Simulation summary

- alpha-cristobalite SiO2 (101) surface, single silanol coverage 4.9 /nm², reaction O-GaEt2* + O3 → O-GaEt(OOOEt)* (oxidant's insertion; following O-H* + GaEt3 → O-GaEt2* + C2H6; the grafted Ga is bonded to one O and one OH of the surface), 1.63 nm² cell: RPBE//r²SCAN+rVV10 (remark: not checked against measurements; a barrierless path may exist; a higher saddle may lie on the way; one determinant describes ozone poorly; the saddle covers only a later part of the step; the saddle covers only part of the step) reverse barrier 2.29 eV
- adsorbed RhCl(CO)2 on Rh(211) with preadsorbed Si at 3.7 atoms/nm², 1.07 nm² cell: rev-vdW-DF2 (remark: a bond is so stretched that an adsorbate may be little more than its pieces; a ligand is bound by another atom than usual; an adsorbed state may be short-lived; it may split as it lands) d_min(Rh–Si), adsorbate Rh to surface Si 2.31 angstrom, minimum Rh-Rh bond length between adsorbate and surface 2.83 angstrom, d_min(C–Rh), adsorbate C to surface Rh 2.00 angstrom, d_min(Cl–Rh), adsorbate Cl to surface Rh 2.42 angstrom, Rh–C bond distance in the adsorbate 1.87 angstrom, d_max(C-O) within the adsorbate 1.21 angstrom
- NNb in P-6m2, O trapped at a vacancy of Nb, O next to 2 Nb and 4 N, including the vacancy's formation, O taken from H2O with release of H2, removed Nb referred to the pure element: RPBE on rescaled r²SCAN geometries (remark: not checked against measurements) solution energy E_sol excluding zero-point energy 5.18 eV, solution energy E_sol with r²SCAN ZPE 4.99 eV
- amorphous In-Ga-Zn oxide (In:Ga:Zn = 1:2:1), Zn atom (bonded to 6 O; to 5 O without the defect; 2.33 Å from the defect) at interstitial H (charge -1; as a hydroxyl; nearest metals Zn at 2.3 Å, Zn at 2.4 Å, Zn at 2.6 Å, Ga at 2.8 Å and Ga at 3.5 Å): r2SCAN (remark: such values missed their lab check; a learned potential made the glass; metals trap two of the electrons, and in HSE06 such forms are almost never as stable as charge +1; includes a lasting rearrangement of the glass) QCC C_Q for Zn-67 -16.5 MHz, electric-field-gradient (EFG) asymmetry η 0.57
- thermal atomic layer deposition of CoSi2 on Co/Si-terminated CoSi2(110) using Co(Me-amd)2 followed by SiH3N(CH3)2, doses: 10 Pa for 2 s then 100 Pa for 10 s, with 5 s purges, Me-amd: N,N'-dimethylacetamidinate: a mean-field microkinetic model on rev-vdW-DF2 (worse than guessing on published processes) (remark: this model missed its lab check; the model has no sink for the precursor's carbon, so any that stays limits growth; no growth of CoSi2, with solid C favoured; that may be false, as this functional puts deposition too far uphill; not yet steady) net Co loading per cycle at T = 100 °C 0.017 atoms/nm², net Si loading per cycle at T = 100 °C 0.033 atoms/nm²
- surface reaction CH3N(CH3)CH2CH2NCH_ads → CH3N(CH3)CH2CH2N_ads + CH_ads on Ni2Al3(10-11), Al termination: harmonic transition-state theory on r²SCAN+rVV10//rev-vdW-DF2 (remark: the same calculation in rev-vdW-DF2 missed its lab check on barriers) log10 of the rate constant of the forward reaction in s⁻¹ at 200 °C -0.7, log10 of the rate constant of the forward reaction in s⁻¹ at 300 °C 1.8, log10 of the rate constant of the forward reaction in s⁻¹ at 400 °C 3.5, 300 °C reverse rate constant per site at unit coverages, log10(k/s⁻¹) -13.3
- rutile GeO2 in P4_2/mnm, substitutional Ru impurity at the Ge site, charge +1, spin 3/2, about D2h symmetry: r²SCAN on HSE06 geometries integrated spin density summed over all Ge sites 0.04 electrons, integrated spin density summed over all O sites 0.97 electrons, integrated spin density summed over all Ru sites 1.99 electrons
- an extra In atom in amorphous SiOₓ with x = 1.75, mean over cells' lowest sites: PBEsol on r²SCAN geometries (remark: not checked against measurements; the glass is a bond-switching model; a charge between them is left out, as it didn't stay on the guest; inside a band) transition level (+3/+1) above Ev -0.06 eV
- monolayer SnGeSSe adopting the SnS structure, with Ge and S located above Sn and Se, uniform polarization reversal at fixed lattice, s is the path length over all atoms: r²SCAN+rVV10 (remark: not checked against measurements) energy at s = 1.6 Å relative to the initial state 188.5 meV per 4-atom cell, energy at s = 1.78 Å relative to the initial state 58.7 meV per 4-atom cell, energy at s = 1.99 Å relative to the initial state 0.0 meV per 4-atom cell
- (100)-(2×1) Si0.5Ge0.5 with one F on each dimer atom, etch step F(g) → F (on its neighbour Si), with the surface's Si-Si parted (the first reaction of F• near the Ge-Si back bond of (*Ge)(*Si)(*SiF)GeF), near the site: one Si atom starts bonded to Si at 2.34, Si at 2.37, Si at 2.37, Ge at 2.40 Å, 1.22 nm² cell: r²SCAN+rVV10 (remark: one random arrangement of the alloy; the etchant has already bound at the start; the saddle may be that of another motion) Si-F separation at the saddle point (bond formed in the reaction) 2.06 angstrom, lower bound on the imaginary-mode wavenumber of the transition state 314 cm^-1
- amorphous In-Ga-Zn oxide (In:Ga:Zn = 3:2:1), O atom (bonded to 2 In and 2 Ga; 2.64 Å from the defect) at an O vacancy holding one H (charge +1; as H on metal; the missing O was bonded to 1 In, 1 Ga and 1 Zn; nearest metals Ga at 1.8 Å, Zn at 1.9 Å, In at 2.3 Å, Ga at 3.2 Å and Ga at 3.5 Å): HSE06 on r²SCAN geometries (remark: such values missed their lab check; a learned potential made the glass) ¹⁷O quadrupole coupling C_Q (eQV_zz/h) 4.43 MHz
- the gas-phase silylation MoO2Br2 + Si2Cl6 → MoO2(SiCl3)Br + SiBrCl3: ωB97X-D3(BJ) Si-Br bond length in the second product (bond formed by the reaction) 2.18 angstrom, Mayer bond order between the newly bonded Si and Br atoms in the second product 1.25, net charge on Si in the second product from Hirshfeld population analysis 0.32 e
- extra Ge atom in OSG (SiCOH) in which one quarter of the bridges are CH2, charge +1, Fermi level at mid-gap, mean over cells' lowest sites: PBEsol on r²SCAN geometries (remark: not checked against measurements; the glass is a bond-switching model) insertion energy relative to bulk Ge 3.30 eV, solution energy relative to a free Ge atom -0.85 eV
- tin-doped α-Ga2O3 (R-3c), 6.25% Ga-site substitution, 2.6×10²¹ cm⁻³, periodic array of neutral dopants, at the undoped r2SCAN lattice, no spin-orbit coupling: r2SCAN (remark: the same calculation in HSE06 missed its lab check) m*_opt (undoped host, rigid bands, same electron concentration) 0.538 m_e, unscreened plasma energy of the undoped host in the rigid-band approximation at the same electron concentration 2.58 eV
- F⁻-induced Si–Si bond scission in the silicon model cluster SiF3–SiH2F in water, 3 further explicit waters, etchant at 1 mol/L, an alternative to the lowest path found, associative path: DLPNO-CCSD(T)/CBS//B3LYP-D4 plus ωB97M-V/SMD solvation (remark: this method missed its lab check; rough, as a constrained structure stands in for a saddle) Gibbs energy of activation at 25 °C taken as the largest increase from the reactants or any preceding minimum 83.2 kJ mol⁻¹
- an O vacancy with added N near the interface of amorphous Al2O3 on amorphous InGa3Zn2O8, 0.8 Å into the amorphous InGa3Zn2O8 from interface 2: HISS (remark: one site in one model; shallow levels aren't counted; the passivant doesn't stay bonded at the defect; includes a wider rearrangement of the stack; a more oxidized form may be more stable) stable charge state q at EF = EV (amorphous InGa3Zn2O8) 5 e
- bare TiN(100), surface Ti atom (bonded to 5 N, and to Si of the adsorbate; level with the adsorbate-free surface's top heavy atom) beside reacted SiMe2Cl2 (split into C2H6ClSi (on Ti) and Cl (on Ti)), coverage 0.86 per nm²: PBEsol ΔSCF on r²SCAN+rVV10 geometries (remark: its lab check passed, but had no case like this; its calibration, in a metal, may not carry over; other products may be lower) Ti 2p3/2 binding energy (referenced to the Fermi level, calibrated to one measured line) 454.71 eV
- the gas-phase dissociative electron attachment e⁻ + AsH2(NiPr2) → AsH(NiPr2) + H⁻: B2GP-PLYP-D3(BJ)//ωB97X-D3(BJ) (remark: not checked against measurements) minimum energy thermochemically required for the reaction at 0 K 2.15 eV
- AcBbA BcCaB-stacked bilayer In2S3 (α-In2Se3 structure) with the tetrahedral sides facing each other, at +4% biaxial strain, sites lettered from the bottom, anions in capitals: optB86b-vdW (remark: not checked against measurements) perpendicular distance between facing atomic planes of neighbouring layers 2.861 angstrom, potential step ΔV (upper minus lower vacuum) 58.0 mV, rigid-layer shear mode frequency 17.3 cm^-1, rigid-layer breathing mode frequency 26.3 cm^-1, avg. ESP at upper-layer atoms minus avg. ESP at lower-layer atoms 57.3 mV
- rutile SnO2 in P42/mnm, vanadium (V, which isn't a vacancy) on Sn's site, in its lowest form at each charge: HSE06 (remark: the supercell may bias an open shell's anisotropy; not checked against measurements) change in defect formation energy at -1.5% volumetric strain under hydrostatic deformation, charge state 0 -145 meV, change in defect formation energy at +1.5% volumetric strain under hydrostatic deformation, charge state 0 138 meV, strain-induced shift in formation energy under -2% in-plane biaxial strain on (001), charge state q = 0 -237 meV, strain-induced shift in formation energy under +2% in-plane biaxial strain on (001), charge state q = 0 194 meV, formation energy relative to the unstrained crystal at -1% strain under [100] uniaxial stress, defect charge 0 -22 meV, formation energy relative to the unstrained crystal at +1% strain under [100] uniaxial stress, defect charge 0 23 meV
- MgO, defect pair of a substitutional Li impurity at the Mg site and a substitutional Al impurity at the Mg site, in its lowest form at each charge: HSE06 (remark: the supercell may bias an open shell's anisotropy; not checked against measurements) defect level E(+1/0) − Ev, hydrostatic strain with ΔV/V₀ = -1.5% 0.039 eV, defect level E(+1/0) − Ev, hydrostatic strain with ΔV/V₀ = +1.5% 0.080 eV, charge transition level ε(+1/0) relative to the VBM at +2% biaxial strain in the (001) plane, most favorable defect orientation 0.076 eV, defect level E(+1/0) − Ev in the most stable orientation, uniaxially stressed along [110] to -1% strain 0.019 eV, defect level E(+1/0) − Ev in the most stable orientation, uniaxially stressed along [110] to +1% strain 0.034 eV
- monoclinic HfO2 in P21/c, Lu on Hf's site next to interstitial Li, charge +1, spin 1/2, about C1 symmetry, nucleus: O with 3 Hf at 2.04 to 2.17 Å, 2.72 Å from the atom with the most spin: r²SCAN on HSE06 geometries nuclear quadrupole coupling constant of ¹⁷O -1.43 MHz, spin density integrated over the atom's Voronoi cell 0.086 electrons
- uncoated RuAl(110) substrate, ordered monolayer of the phosphonic acid C11H23O3P (R-PO(OH)2 → RPO3H* + ½ H2, R = undec-10-enyl), 3.19 molecules per nm², 2 per cell: r²SCAN+rVV10 on rev-vdW-DF2 geometries (remark: not checked against measurements; r2SCAN+rVV10's magnetism here may be an artefact) energy change per molecule on reaction of the gas with the uncoated surface (negative if energy is released) -2.89 eV, substrate work function before coating 4.82 eV
- gas-phase reaction Ru(acac)2(CO) + C6H5OH → RuH(OC6H5)(acac)2(CO), second reactant: a molecular model of a phenolic hydroxyl; surface modeled: an oxidised carbon mask, or a resist; acac: acetylacetonate: ωB97X-D3(BJ) (remark: a species has a lower, rearranged form; the path may end in a higher isomer of the product; a species is a high-lying triplet, not what would really form) separation in the product of the hydrogen and oxygen atoms whose bond was cleaved 3.80 angstrom, H–O Mayer bond order in the product (broken bond) 0.02, r_Ru–H (new bond, product geometry) 1.57 angstrom, Mayer bond order of the new Ru-H bond in the product 0.94, r_Ru–O (new bond, product geometry) 2.25 angstrom, Mayer bond order of the new Ru-O bond in the product 0.26